DFT results

crystal & system & theory & remark & result \\
\hline
reaction Cu(CF2C(O)CHC(CF3)O)(hfac)* → Cu(hfac)* + CF2C(O)CHC(CF3)O* on Al/Cu-terminated η2-CuAl(001) (axes b < c < a) & hfac: hexafluoroacetylacetonate & RPBE//rev-vdW-DF2 & this method puts whole depositions too far uphill & energy of reaction with all species adsorbed separately -1.02 eV \\
the aqueous oxidation of the Ge-Ge bond of Ge(OH)3-GeH3 (a cluster model of germanium) by peracetic acid with HF & 3 further explicit waters, etchant at 1 mol/L, its parts already together, multistep oxidation & ωB97M-V/SMD//B3LYP-D4 & this method missed its lab check; the change with temperature is unreliable; ωB97M-V's barriers for Ge and SiGe are far above those from measured etch rates & Gibbs energy of activation at 80 °C taken as the largest increase from the reactants or any preceding minimum 106.4 kJ/mol; log10 of the pseudo-first-order Eyring rate constant per bond in s⁻¹ at 80 °C and 1 mol/L preassociated etchant -2.9 \\